DFT results

When AlNiY2O6 (space group P21/c) is calculated with r2SCAN+U shifted to the HSE06 gap, the refractive index at long wavelengths is 2.18, the electronic permittivity is 4.77, the refractive index at 589 nm is 2.35, the birefringence at long wavelengths is 0.171, the birefringence at 589 nm is 0.231 and the onset of direct absorption at 1 per μm is 2.45 eV.
We ran r2SCAN+rVV10 shifted to the HSE06 gap on NpKGeBr6 (space group P-31c) and found that its refractive index at long wavelengths is 1.86, its electronic permittivity is 3.45, its refractive index at 589 nm is 1.90, its birefringence at long wavelengths is 0.018, its birefringence at 589 nm is 0.020 and its Abbe number is 28.